Calculated properties

With r2SCAN, we obtain for MgNiP (#187) an atomic volume of 14.8 Å³ per atom.

Calculations on Fr3CsPt2H4 (Amm2) with HSE06 yield a maximum first-shell Fr–neighbour separation r_max of 3.711 Å.

With HSE06, we obtain for BaGeAs2O8 (C2/m) (-0.5% biaxial strain in the (001) plane) a lowest zone-centre optic mode frequency (negative when imaginary) of 56.72 1/cm.

Calculations on BaCa2O3 (#71) with rigid-ion Morse (force field) (remark: without LO-TO splitting) yield a highest Γ-point phonon frequency of 493 1/cm.